Computed values

compound; symmetry; theory; result
AlAu6P3; P-1, No. 2; r2SCAN+rVV10; "density 12.04 g/cm³; energy above competing phases 66 meV/atom; cohesive energy 3.85 eV/atom; states at Fermi level 0.18 per eV per atom"
Ni3CoMn3Mg; P4/nmm, No. 129; r²SCAN; "density 7.11 g/cm³; energy above competing phases 21 meV/atom; cohesive energy 3.99 eV/atom; states at Fermi level 0.17 per eV per atom"
Pd2AgS3; P-3m1, No. 164; r²SCAN; "density 6.25 g/cm³; energy above competing phases 31 meV/atom"
TiCuTeO5; P-1, No. 2; r2SCAN+rVV10; "density 5.59 g/cm³; energy above competing phases 65 meV/atom; cohesive energy 5.06 eV/atom"